Simulation summary

| Formula | Symmetry | Functional | Bulk elastic modulus [GPa] |
|---|---|---|---|
| Tl4CdI6 | P4/mnc, #128 | r2SCAN+rVV10 | 19 |
| MgAg6Zn5 | Immm | r2SCAN meta-GGA | 99 |
| BaScPuO6 | P-31c, #163 | r2SCAN meta-GGA | 81 |
| ordered Zr2CTe0.5Se0.5 | P-6m2, #187 | r2SCAN meta-GGA | 150 |
| V6Mo3Cr | P21/m, #11 | r2SCAN meta-GGA | 165 |
| HfPd4Al3 | R-3m, #166 | r2SCAN meta-GGA | 167 |
| Zr6Fe7Al16 | Fm-3m, #225 | r2SCAN meta-GGA | 122 |
| Ru2CuAl3 | Cmmm | r2SCAN meta-GGA | 190 |